DFT results

Ca4Hf3SnO12 (P-1) by HSE06@PBE => calculated energy band gap 6.29 eV
Sc2InGaSi4O14 (C2) by vdW-DF2 => orientationally averaged effective hole mass (harmonic average) 2.529 mₑ
MgZnSSe(11$\bar{2}$0) (No. 160), 4.0 Å film by PBEsol => average distance from each atom to its closest neighbor 2.318 Å, vertical distance between the film's topmost and bottommost nuclei 2.572 Å, minimum atomic pair distance r$_{min}$ 2.226 Å
WMoSe$_{2}$Te$_{2}$ (No. 156), neutral tungsten-on-selenium antisite (W$_{\mathrm{Se}}$) (next to 3 Mo), 24-atom cell, from the pure elements by PBEsol (remark: doubtful: it includes the strain energy of another functional's geometry) => defect formation energy 5.32 eV
Al$_{3}$InO$_{6}$ (No. 146) by LDA => electron effective mass 0.39 mₑ
SnO2 (P-3m1), sheet, 3 layers by r²SCAN+D3(BJ) => E$_{vac}$ − E$_{VBM}$ 8.66 eV; vs experiment: SnO2 (P42/mnm): ionisation energy = 7.9 eV
PbSi$_{2}$N$_{4}$ (No. 9) by PBE (remark: doubtful) => total (electronic + ionic) dielectric constant 18.4
Li$_{4}$NiPdAs$_{4}$(100) (No. 12), 6.3 Å film by PBEsol => surface formation energy 0.35 J/m^2